At the optB86b-vdW+U+SOC level, TmVO4 [I4_1/a, No. 88] shows a maximum atom-resolved spin moment of 1.701 μB and a largest orbital moment magnitude on any atom of 2.231 μB.
According to mBEEF, Rb2MgMnF6 [P4/mmm, No. 123] (remark: not the ground state) has a maximum atom-resolved spin moment of 4.656 μB.
According to v2-sregTM, Ho2CF2 [P-3m1, No. 164] has a maximum atom-resolved spin moment of 3.897 μB.
According to r2SCAN+rVV10, the MnPtF6 (10-10) surface [R-3, No. 148] (d_slab = 4.5 Å) (remark: not the ground state) has a maximum atom-resolved spin moment of 3.271 μB.
At the PBEsol+SOC level, PuCl3 [P6_3/m, No. 176] shows a maximum atom-resolved spin moment of 4.644 μB and a largest orbital moment magnitude on any atom of 3.409 μB.
At the r2SCAN level, a Vac_{In}^{×} center (site 2 of 2) in In2GaAl3P6 [P3m1, No. 156] (36 atoms per supercell) shows a maximum atom-resolved spin moment of 0.354 μB.
According to RS-DDH, a neutral O vacancy (4-fold site) in Cs2U2O7 [C2/m] (33-atom cell) has a maximum atom-resolved spin moment of 0.812 μB.
At the TASK level, the (010) surface of Mn3ReO6 [P21/c] (10.5 Å film) (remark: not the ground state; doubtful: the cells may be in different spin or electronic states, so their differences needn't come from the stated change) shows a maximum atom-resolved spin moment of 4.550 μB.
At the r2SCAN level, a P_{S} center (next to 2 Ac, 1 La and 3 Rb) in Rb2AcLaS4 [P2/m, No. 10] (site fraction 1/16) (remark: doubtful) shows a maximum atom-resolved spin moment of 0.639 μB.
According to r2SCAN, a Cl_{O} center (site 3 of 5) in ZnMoO4 [C2/m, No. 12] (site fraction 1/16) (remark: doubtful: two programs disagree under PBEsol) has a maximum atom-resolved spin moment of 0.490 μB.
At the r2SCAN+rVV10 level, the (100) surface of CaMnOS [Cmc21] (5.6 Å film) (remark: not the ground state) shows a maximum atom-resolved spin moment of 4.045 μB.
According to PBEsol, the MnFe5Co2 (010) surface [Cmm2, No. 35] (d_slab = 5.9 Å) (remark: doubtful) has a maximum atom-resolved spin moment of 2.727 μB.